Computed values

With HSE06 on r²SCAN+rVV10 geometries, we obtain for rock salt GaN with Ca on 8.33% of the cation sites and Ti on 8.33% of the cation sites (stress-free, one quasi-random Ga40Ca4Ti4N48 cell) (remark: not checked against measurements) a VBM relative to wurtzite, aligned at the anions of 0.10 eV and a LUMO level relative to the wurtzite phase's LUMO, aligned at the anions of -0.19 eV.
Calculations on Sc-doped AlN in the planar-constrained layered hexagonal phase (16.7% cation substitution, dopants sequentially filling neighboring (0001) planes) (supercell of Al$_{40}$Sc$_{8}$N$_{48}$, σ$_{ij}$ = 0 for all components) with HSE06 on r²SCAN+rVV10 geometries (remark: not checked against measurements) yield a VBM relative to wurtzite, aligned at the anions of 1.21 eV and a LUMO level relative to the wurtzite phase's LUMO, aligned at the anions of 0.32 eV.
Calculations on Mg+Si co-substituted AlN in the zinc blende structure (cation site fractions: Mg 12.5%, Si 12.5%) (fully relaxed, single Al$_{36}$Mg$_{6}$Si$_{6}$N$_{48}$ SQS) with HSE06 on r²SCAN+rVV10 geometries (remark: not checked against measurements) yield a VBM relative to wurtzite, aligned at the anions of -0.21 eV and a LUMO level relative to the wurtzite phase's LUMO, aligned at the anions of -0.91 eV.
Calculations on layered hexagonal (held flat) Al0.75Sc0.25N with Gd on 2.08% of the cation sites (stress-free, one quasi-random Al35Sc12GdN48 cell) with HSE06 on r²SCAN+rVV10 geometries (remark: not checked against measurements; 4f levels left out) yield a VBM relative to wurtzite, aligned at the anions of 1.34 eV and a LUMO level relative to the wurtzite phase's LUMO, aligned at the anions of -0.43 eV.
With HSE06 on r²SCAN+rVV10 geometries, we obtain for rock salt Al0.67Sc0.33N with Ti on 2.08% of the cation sites and C on 2.08% of the anion sites (stress-free, one quasi-random Al31Sc16TiCN47 cell) (remark: not checked against measurements) a VBM relative to wurtzite, aligned at the anions of 0.76 eV and a LUMO level relative to the wurtzite phase's LUMO, aligned at the anions of -1.11 eV.
With HSE06 on r²SCAN+rVV10 geometries, we obtain for B3-type GaN:Si with cation-site occupancies of 12.5% Si and 4.17% compensating vacancies (fully relaxed, single Ga$_{40}$Si$_{6}$N$_{48}$ SQS) (remark: not checked against measurements) a VBM relative to wurtzite, aligned at the anions of -0.07 eV and a LUMO level relative to the wurtzite phase's LUMO, aligned at the anions of -0.13 eV.
Calculations on (Mg, O)-codoped rock-salt GaN with 4.17% of the cations replaced by Mg and 4.17% of the anions by O (fully relaxed, single Ga$_{46}$Mg$_{2}$N$_{46}$O$_{2}$ SQS) with HSE06 on r²SCAN+rVV10 geometries (remark: not checked against measurements) yield a VBM relative to wurtzite, aligned at the anions of 0.18 eV and a LUMO level relative to the wurtzite phase's LUMO, aligned at the anions of -1.01 eV.
With HSE06 on r²SCAN+rVV10 geometries, we obtain for layered hexagonal GaN, held flat (at its own relaxed lattice constants) (remark: not checked against measurements) a VBM relative to wurtzite, aligned at the anions of 0.49 eV and a LUMO level relative to the wurtzite phase's LUMO, aligned at the anions of -0.02 eV.